DFT results

Within DD-PBE0, triclinic C20H17N3O3 (P1, No. 1) is found to have a calculated electronic band gap of 5.42 eV.

Within TM, rhombohedral Mg2Zn3Se3Te2 (R3m, No. 160) is found to have a conduction-band effective mass of 0.13 mₑ.

Within vdW-DF-cx, cubic LiAg3 (Pm-3m, No. 221) (remark: doubtful) is found to have an average DOS within approximately ±0.2 eV of the Fermi level of 0.273 states/eV per atom.

orthorhombic iron(II) molybdate (FeMoO4) (Cmcm, No. 63) (at the lattice parameters of CuMoO4) was studied in PBEsol, where its average DOS within approximately ±0.4 eV of the Fermi level equals 0.420 states/eV per atom, its spin polarization P close to the Fermi level equals -99.90 % and its maximum site-projected spin moment equals 3.345 Bohr magnetons.

trigonal KNiO6I (P312, No. 149) was studied in mTASK (remark: doubtful), where its conduction-band effective mass equals 3.49 mₑ.

Zn2Al2S2Se3 (P-3m1) was studied in PET-MAD-S 1.6+D3(BJ) (machine-learned potential), where its compression modulus equals 45 GPa.

Within WC, tetragonal MgPbSe2 (P4/mmm, No. 123) is found to have a calculated electronic band gap of 0.00 eV.

tetragonal La2Pt5Si2 (P4/mmm, No. 123) was studied in vdW-DF3-opt2, where its formation energy per atom equals -1.02 eV/atom.